Computed values

r²SCAN predicts that the (11-20) surface of BaAgP (P63/mmc) (11.1 Å slab) has an electron affinity of 2.9 eV.

MS-PBEl predicts that a sheet of MoTlOCl4 (C2) (2 layers) has an electron affinity of 5.3 eV.

DFT-LDA predicts that a sheet of GeO (Pmn21) (2 layers) has an electron affinity of 3.5 eV.

r²SCAN gives the (010) surface of bismuth niobate (C2/c) (16.8 Å slab) an electron affinity of 4.7 eV.

r²SCAN gives S_Te^× in a sheet of Bi2STeI2 (36-atom supercell) (remark: doubtful) an electron affinity of 4.7 eV.

DFT-LDA gives the (100) surface of silver gallium oxide (Pna21) (8.2 Å slab) an electron affinity of 5.5 eV.

HISS predicts that the (100) surface of ZnIn2GeN4 (I-42m) (7.1 Å slab) has an electron affinity of 6.1 eV.

DFT-LDA gives the (001) surface of SrPb2F6 (Immm) (12.4 Å film) an electron affinity of 2.3 eV.

HSE gives the (11-20) surface of NaScS2 (R-3m) (5.6 Å slab) an electron affinity of 2.9 eV.

rVV10 gives a sheet of InGaSeTe (P3m1) (1 layer) (remark: doubtful) an electron affinity of 5.1 eV.

HSE06+D3(BJ) predicts that a two-dimensional (2D) nanosheet of TiSn4S5Se5 (Cm) (layer count 1) has an electron affinity of 5.5 eV.

HSE predicts that a two-dimensional (2D) nanosheet of ordered NiSe1.5S0.5 has an electron affinity of 4.9 eV.

HSE predicts that the (100) surface of ordered Ga0.2Al0.8N (I-4) (3.5 Å slab) has an electron affinity of 4.6 eV.

GGA-PBEsol predicts that the (010) surface of Ga3PAs2 (Cc) (11.8 Å slab) has an electron affinity of 4.2 eV.

GGA-PBEsol gives the (100) surface of BeZn4Se3Te2 (Imm2) (8.1 Å film) an electron affinity of 3.6 eV.

r²SCAN gives the (100) surface of InSbSe3 (Pnma) (10.1 Å slab) an electron affinity of 4.8 eV.

DFT-LDA predicts that the (100) surface of Cs2CaCl2I2 (I4/mmm) (13.5 Å slab) has an electron affinity of 2.0 eV.

sX-LDA gives a (110) film of AgBSe2 (about 8 Å thick (on the ordered crystal's own axes)) an electron affinity of 3.8 eV.

r2SCAN+SOC gives the (010) surface of Sc3AsTe3 (P21/m) (9.9 Å slab) an electron affinity of 4.9 eV.

GGA-PBEsol gives the (11-20) surface of NaBeP (P63/mmc) (9.2 Å slab) an electron affinity of 3.0 eV.

HSE gives a film, in (010) orientation, of MgCdZnTe3 (about 9 Å thick, orientation given in the ordered crystal's axes, with sulfur in place of the outermost tellurium) an electron affinity of 3.7 eV.

optPBE-vdW predicts that the (100) surface of MgLa2SiO6 (I4/m) (10.7 Å slab) has an electron affinity of 2.6 eV.

BEEF-vdW predicts that a sheet of Ga6Te4SeS (remark: doubtful) has an electron affinity of 4.0 eV.

r²SCAN predicts that the (110) surface of ordered HgS0.5Se0.5 (I-42d) (10.6 Å slab) has an electron affinity of 5.0 eV.